Computed values

β-Si3N4(0001) slab with 6.0 F atoms and 6.0 NH groups per nm², one impact of a neutral 25 eV Ar atom, normal incidence, aim point 0.1 Å from the highest-lying Si, line–atom distances 0.93 Å (F, 1.1 Å above top) and 0.10 Å (Si, 0.1 Å below top), 0 K slab, at the peak of the force on the projectile | r2SCAN molecular dynamics (remark: one trajectory, not a mean) | force on the projectile 21.7 eV/Å | distance from the projectile to the nearest F atom 1.68 Å | depth of the projectile (below the host's highest atom, negative above it) -2.18 Å | kinetic energy of the projectile 14.24 eV
single Mg adatom at a close-packed step of Ir(100) | transition-state theory on r2SCAN+rVV10 (remark: this method missed its lab check on barriers) | rate per path of descending the step by a hop (25 °C) 1.8e-05 s⁻¹ | rate per path of descending the step by a hop (100 °C) 0.059 s⁻¹ | rate per path of descending the step by a hop (250 °C) 610 s⁻¹ | rate per path of descending the step by a hop (400 °C) 100000 s⁻¹
amorphous phase of In-Ga-Zn-O with 4:1:1 cation stoichiometry, O atom (bonded to 4 In; 2.88 Å from the defect) at an O vacancy (charge 0; the missing O was bonded to 2 In and 1 Ga; nearest metals Ga at 1.6 Å, In at 1.8 Å, In at 2.5 Å, In at 3.3 Å and In at 3.5 Å) | r²SCAN (remark: not checked against measurements; a learned potential made the glass; with the core hole its sign may differ) | initial-state O 1s binding-energy shift (relative to its element's mean in the defect-free film) 0.14 eV | initial-state O 1s binding-energy shift (relative to the same atom without the defect) -0.03 eV
amorphous GaZnO_x (Ga/Zn = 5/1), Ga atom (bonded to 4 O; 2.48 Å from the defect) at interstitial H (charge +1; as a hydroxyl; nearest metals Ga at 2.4 Å, Ga at 2.5 Å, Ga at 2.7 Å, Ga at 3.1 Å and Ga at 3.4 Å) | r²SCAN (remark: such values missed their lab check; a learned potential made the glass; includes a lasting rearrangement of the glass) | quadrupole coupling C_Q of ⁷¹Ga 12.4 MHz | field-gradient asymmetry η 0.65
a parallel bilayer of MgCl2 on PtS2 in AbC BcA stacking, sites lettered from the bottom, anions in capitals, strained to a common lattice | rev-vdW-DF2 (remark: not checked against measurements) | energy relative to AbC AbC stacking 2.28 meV per unit cell | interlayer spacing between the facing atomic planes 3.095 Å | electrostatic potential step (vacuum above minus below) 149.9 mV | interlayer shear mode of rigid layers 17.9 cm-1 | interlayer breathing mode of rigid layers 37.0 cm-1
AlNi [Pm-3m], vacancy-mediated migration of tin, Sn substituting for Ni together with an Ni vacancy as the initial state, whose lowest-energy solute-vacancy complex places Sn on an Al site | optB86b-vdW on r2SCAN geometries (remark: not checked against measurements; an upper bound; activation energies built on it missed their lab check) | migration barrier (in all three dimensions) 2.40 eV | top of the highest hop in which the guest moves (above the lowest guest-vacancy pair) 1.26 eV
V_O plus 2 N replacing 2 neighboring O, near the a-Al2O3/a-SiO2 heterointerface, a-Al2O3 side of interface 1, d = 1.2 Å | HISS (remark: one site in one model; the glass itself may hold the carrier; includes a wider rearrangement of the stack; the same calculation in HSE06 missed its lab check) | transition level above valence band of amorphous Al2O3 (+2/+1) 0.62 eV
gaseous RuCl3F | PW6B95-D3(BJ)//ωB97X-D3(BJ) (remark: a ground state's spin is unsure) | energy of the triplet relative to the singlet 15.2 kJ/mol | energy of the quintet relative to the singlet 10.2 kJ/mol
amorphous GaZnO_x (Ga/Zn = 1/2), O atom (bonded to 4 Zn; 2.79 Å from the defect) at interstitial H (charge -1; as H on metal; nearest metals Zn at 1.7 Å, Ga at 1.7 Å, Zn at 2.7 Å, Zn at 3.0 Å and Zn at 3.1 Å) | LAK on r2SCAN geometries (remark: such values missed their lab check; a learned potential made the glass; usually not the lowest form at this charge) | quadrupole coupling C_Q of ¹⁷O -1.09 MHz
Sc at the Σ5 (001) twist boundary in face-centred cubic Cu, solute swapped for a Cu atom 1.1 Å from the plane of the boundary, one per 0.64 nm² of boundary area | r²SCAN (remark: this method missed its lab check; may depend strongly on the coverage) | segregation energy from a substitutional site in bulk Cu (negative if bound) -0.47 eV
interstitial H near the interface of amorphous Al2O3 on ZnO(11-20), 5.5 Å into ZnO from interface 1, charge +1 configuration bonded to 1 O, charge -1 configuration bonded to 3 Zn | HSE06 (remark: one site in one model; one charge is only metastable; this method missed its lab check; includes rebonding) | vertical level above valence band of ZnO (charge 0 to +1) -0.08 eV | relaxation energy after the vertical transition (charge 0 to +1) 4.34 eV | mass-weighted displacement ΔQ between the charge states (+1/0) 5.9 amu^½ Å
N2H4(ads) → 2 NH2(ads) on Mo(321) with 7.2 preadsorbed Cl atoms per nm², cell cross-section 1.11 nm^2 | harmonic transition-state theory on r2SCAN+rVV10//rev-vdW-DF2 (remark: the same calculation in rev-vdW-DF2 missed its lab check on clean surfaces' barriers) | log10 of the forward rate constant in s⁻¹ (200 °C) 7.5 | log10 of the forward rate constant in s⁻¹ (300 °C) 8.6 | log10 of the forward rate constant in s⁻¹ (400 °C) 9.3 | log10 of the backward rate constant in s⁻¹ (300 °C, per site at unit coverages) -17.8
ScN [Fm-3m], cleavage on the (100) plane | r²SCAN (remark: this method missed its lab check; leaves out plastic flow and lattice trapping) | Griffith mode-I fracture toughness 1.05 MPa m^0.5
InGaZnO4 [P2/m], Li on Zn's site next to interstitial F, with its cations ordered, net spin 4 μB at charge +2 and 3 μB at charge +1 | HSE06 (remark: the same atoms are lower as another defect) | mass-weighted displacement ΔQ between the charge states (+2/+1) 3.09 amu^½ Å | largest displacement of an atom between the charge states (+2/+1) 0.18 Å
amorphous In-Ga-Zn oxide (In:Ga:Zn = 1:1:4), O atom (bonded to 1 Ga and 3 Zn; 3.33 Å from the defect) at an O vacancy with one H 4.2 Å away (charge -1; as H on metal; the missing O was bonded to 4 Zn; the metals nearest to the vacant site are Zn at 1.5 Å, Zn at 1.7 Å, In at 2.1 Å, Zn at 2.7 Å and Zn at 3.3 Å) | r²SCAN (remark: such values missed their lab check; a learned potential made the glass; it may ionize in a larger cell; metals trap two of the electrons, and in HSE06 such forms are almost never as stable as charge +1) | quadrupole coupling C_Q of ¹⁷O 2.85 MHz | field-gradient asymmetry η 0.52
O vacancy near the interface of nitrided SiO2 on 4H-SiC(11-20), distance to interface 1 = 2.6 Å, in a-SiO2, Si coordination number 2 | TASK (remark: one site in one model; its rebonding leaves an atom further out short of a bond; not converged with the cell's size; a charge may be bound only by the small cell; the same calculation in HSE06 missed its lab check) | effective correlation energy U (charge +1) -2.75 eV